Simulation summary

| compound | case | theory | remark | centroid of the second-lowest minority-spin Mn d band in the conduction band, measured from the valence band maximum [eV] | bottom of the second-lowest minority-spin Mn d level in the conduction band above the valence band edge [eV] | top of the second-lowest minority-spin Mn d level in the conduction band above the valence band edge [eV] | occupation of the second-lowest minority-spin Mn d level in the CB [%] | Mn-projected weight of the second-lowest minority-spin Mn d level in the conduction band [%] |
|---|---|---|---|---|---|---|---|---|
| SiGe (F-43m) with Mn replacing 3.12% of the Si atoms (7.3×10²⁰ cm⁻³) | ordered alloy, periodic dopants in charge state q = 0, undoped lattice parameters from r2SCAN, w/o SOC | r2SCAN meta-GGA | not checked against measurements; its carriers are neither clearly free nor bound; the valence band edge is ill-defined | 2.77 | 2.66 | 2.91 | 0.0 | 36 |